First-principles data

Within HSE06@PBE, the (100) surface of Ta2O5 in Cmmm (3.9 Å film) is found to have an E_vac − E_CBM of 3.20 eV. As measured, Ta2O5 (phase not stated) has an electron affinity of 3.3 eV.
Within DFT (PBEsol), a Li2GaPTe(110) slab in P4/mmm (10.2 Å thick film) (remark: doubtful: it includes the strain energy of another functional's geometry) is found to have an E_surf of 0.35 J/m².
In6Te3Se2S in Cm was studied in PBE+D3(BJ), where its enthalpy of formation equals -0.38 eV per atom.
Within DFT (PBEsol), Zr4CrN5 in Immm is found to have a magnetization M of 0.25 μB per atom.
An O-for-N substitution in gallium(III) nitride in Cmc21 (+1.5% biaxial strain in the (11-20) plane, 1/16 doping) was studied in DFT (PBE), where its ΔE_sub equals -0.99 eV.
Within non-SCC DFTB (tight binding), an α-quartz silicon dioxide(0001) slab (5.5 Å thick film) is found to have an E_surf of 1.60 J/m². Measurements on SiO2 (quartz, P3121) find a mean surface energy of 0.78 J/m² (powder).
Within DFT (PBE), Hf substituting for Ti in rock-salt TiC in Fm-3m (1 in 16) is found to have an electronic density of states near the Fermi level (within about 0.4 eV) of 0.157 states/eV per atom.
Within mBJ, magnesium scandium sulfide thiospinel is found to have an electron band mass of 0.73 m_0.
Within r2SCAN meta-GGA, a neutral N interstitial in HfZr3Ti2N6 in Cm (36-atom cell) is found to have an electronic density of states near the Fermi level (within about 0.4 eV) of 0.337 states/eV per atom.
Within r2SCAN meta-GGA, a WMo2(110) slab in I4/mmm (6.7 Å thick film) is found to have an E_surf of 3.26 J/m².
NbMoRu2 in P4/mmm was studied in DFT (PBEsol), where its lattice parameter along the a axis equals 2.838 Å and its cell parameter along the c axis equals 7.401 Å.
CsCl-type MnHg in Pm-3m was studied in DFT (PBE), where its lattice parameter along the a axis equals 3.309 Å. Experimentally, it has a = 3.316 Å (CsCl type).